DFT results

Compound & Symmetry & System & Functional & Remark & Result \\
\hline
monoclinic F₇SnTa & P2₁/m & conduction-band electrons & HSE06 + SOC & - & Seebeck coefficient at 600 K (doping 1e+18 per cm³) -755 μV/K; Seebeck coefficient at 600 K (doping 1e+19 per cm³) -557 μV/K; Seebeck coefficient at 600 K (doping 1e+20 per cm³) -360 μV/K; Seebeck coefficient at 600 K (doping 1e+21 per cm³) -174 μV/K \\
chalcopyrite N₂SnZn & - & conduction-band electrons & HSE06 + SOC & - & Seebeck coefficient at 600 K (doping 1e+18 per cm³) -309 μV/K; Seebeck coefficient at 600 K (doping 1e+19 per cm³) -136 μV/K; Seebeck coefficient at 600 K (doping 1e+20 per cm³) -43 μV/K \\
orthorhombic BiCa₄NTe & Cmcm & conduction-band electrons & HSE06 + SOC & - & Seebeck coefficient at 600 K (doping 1e+18 per cm³) -451 μV/K; Seebeck coefficient at 600 K (doping 1e+19 per cm³) -258 μV/K; Seebeck coefficient at 600 K (doping 1e+20 per cm³) -97 μV/K \\
rhombohedral ordered CdTe₀.₈S₀.₂ & R3m & p-type transport & HSE06 + SOC & - & Seebeck coefficient at 600 K (doping 1e+18 per cm³) 457 μV/K; Seebeck coefficient at 600 K (doping 1e+19 per cm³) 263 μV/K; Seebeck coefficient at 600 K (doping 1e+20 per cm³) 114 μV/K; Seebeck coefficient at 600 K (doping 1e+21 per cm³) 60 μV/K \\
triclinic AsSSi & P1̄ & conduction-band electrons & HSE06 + SOC & - & Seebeck coefficient at 600 K (doping 1e+18 per cm³) -607 μV/K; Seebeck coefficient at 600 K (doping 1e+19 per cm³) -409 μV/K; Seebeck coefficient at 600 K (doping 1e+20 per cm³) -218 μV/K; Seebeck coefficient at 600 K (doping 1e+21 per cm³) -77 μV/K \\
orthorhombic Ca₂MgN₄W & Pmn2₁ & p-type transport & HSE06 + SOC & - & Seebeck coefficient at 600 K (doping 1e+18 per cm³) 732 μV/K; Seebeck coefficient at 600 K (doping 1e+19 per cm³) 534 μV/K; Seebeck coefficient at 600 K (doping 1e+20 per cm³) 338 μV/K; Seebeck coefficient at 600 K (doping 1e+21 per cm³) 158 μV/K \\
BaCaMgAs2 & Cmc21 & electrons & r²SCAN + SOC & The undoped crystal's own electrons and holes change the coefficient by 10 μV/K or more up to 10¹⁸ per cm³ at 900 K, and the second set's often at heavier doping and lower temperature too. Those values hang on the gap, and on giving electrons and holes the same relaxation time. r2SCAN usually makes a gap too narrow. HSE06 gives these bands a gap of 1.19 eV & Seebeck coefficient at 600 K (doping 1e+18 per cm³) -492 μV/K; Seebeck coefficient at 600 K (doping 1e+19 per cm³) -297 μV/K; Seebeck coefficient at 600 K (doping 1e+20 per cm³) -131 μV/K; Seebeck coefficient at 600 K (doping 1e+21 per cm³) -61 μV/K \\
orthorhombic Cl₃CsLi₂ & Pbcn & conduction-band electrons & HSE06 + SOC & - & Seebeck coefficient at 600 K (doping 1e+18 per cm³) -470 μV/K; Seebeck coefficient at 600 K (doping 1e+19 per cm³) -276 μV/K; Seebeck coefficient at 600 K (doping 1e+20 per cm³) -109 μV/K \\
monoclinic Li₂NbO₃ & C2/m & conduction-band electrons & r²SCAN + SOC & The undoped crystal's own electrons and holes change the coefficient by 10 μV/K or more up to 10¹⁸ per cm³ at 600 K and up to 10¹⁹ at 900 K, and the second set's often at heavier doping and lower temperature too. Those values hang on the gap, and on giving electrons and holes the same relaxation time. r2SCAN usually makes a gap too narrow. HSE06 gives these bands a gap of 1.64 eV & Seebeck coefficient at 600 K (doping 1e+18 per cm³) -639 μV/K; Seebeck coefficient at 600 K (doping 1e+19 per cm³) -531 μV/K; Seebeck coefficient at 600 K (doping 1e+20 per cm³) -335 μV/K; Seebeck coefficient at 600 K (doping 1e+21 per cm³) -146 μV/K \\
monoclinic Bi₂Ge₂O₇ & C2/m & conduction-band electrons & r²SCAN + SOC & - & Seebeck coefficient at 600 K (doping 1e+18 per cm³) -517 μV/K; Seebeck coefficient at 600 K (doping 1e+19 per cm³) -321 μV/K; Seebeck coefficient at 600 K (doping 1e+20 per cm³) -143 μV/K; Seebeck coefficient at 600 K (doping 1e+21 per cm³) -42 μV/K \\
hexagonal STi & P6̄m2 & p-type transport & r²SCAN + SOC & The undoped crystal's own electrons and holes change the coefficient by 10 μV/K or more up to 10²⁰ per cm³ at 300 K, up to 10²¹ at 600 K and up to 10²¹ at 900 K, and the second set's often at heavier doping and lower temperature too. Those values hang on the overlap, and on giving electrons and holes the same relaxation time. r2SCAN can close a real gap. HSE06 gives these bands no gap & Seebeck coefficient at 600 K (doping 1e+18 per cm³) 28 μV/K; Seebeck coefficient at 600 K (doping 1e+19 per cm³) 28 μV/K; Seebeck coefficient at 600 K (doping 1e+20 per cm³) 32 μV/K; Seebeck coefficient at 600 K (doping 1e+21 per cm³) 54 μV/K \\
monoclinic S₃Ti & P2₁/m & p-type transport & HSE06 + SOC & - & Seebeck coefficient at 600 K (doping 1e+18 per cm³) 596 μV/K; Seebeck coefficient at 600 K (doping 1e+19 per cm³) 398 μV/K; Seebeck coefficient at 600 K (doping 1e+20 per cm³) 204 μV/K; Seebeck coefficient at 600 K (doping 1e+21 per cm³) 87 μV/K \\
monoclinic Al₂Mg₃N₄ & C2/c & conduction-band electrons & HSE06 + SOC & - & Seebeck coefficient at 600 K (doping 1e+18 per cm³) -425 μV/K; Seebeck coefficient at 600 K (doping 1e+19 per cm³) -233 μV/K; Seebeck coefficient at 600 K (doping 1e+20 per cm³) -81 μV/K \\
Bi3O4Cl & C2/c & holes & r²SCAN + SOC & - & Seebeck coefficient at 600 K (doping 1e+18 per cm³) 748 μV/K; Seebeck coefficient at 600 K (doping 1e+19 per cm³) 549 μV/K; Seebeck coefficient at 600 K (doping 1e+20 per cm³) 351 μV/K; Seebeck coefficient at 600 K (doping 1e+21 per cm³) 152 μV/K \\
rhombohedral AgBiTe₂ & R3̄m & conduction-band electrons & r²SCAN + SOC & The undoped crystal's own electrons and holes change the coefficient by 10 μV/K or more up to 10²⁰ per cm³ at 300 K, up to 10²⁰ at 600 K and up to 10²⁰ at 900 K, and the second set's often at heavier doping and lower temperature too. Those values, of which some even have their sign reversed, hang on the overlap, and on giving electrons and holes the same relaxation time. r2SCAN can close a real gap. HSE06 gives these bands a gap of 0.15 eV & Seebeck coefficient at 600 K (doping 1e+18 per cm³) 22 μV/K; Seebeck coefficient at 600 K (doping 1e+19 per cm³) 13 μV/K; Seebeck coefficient at 600 K (doping 1e+20 per cm³) -63 μV/K; Seebeck coefficient at 600 K (doping 1e+21 per cm³) -72 μV/K \\
monoclinic ordered Hg₀.₅Cd₀.₅Te & Cm & conduction-band electrons & HSE06 + SOC & - & Seebeck coefficient at 600 K (doping 1e+18 per cm³) -213 μV/K; Seebeck coefficient at 600 K (doping 1e+19 per cm³) -83 μV/K \\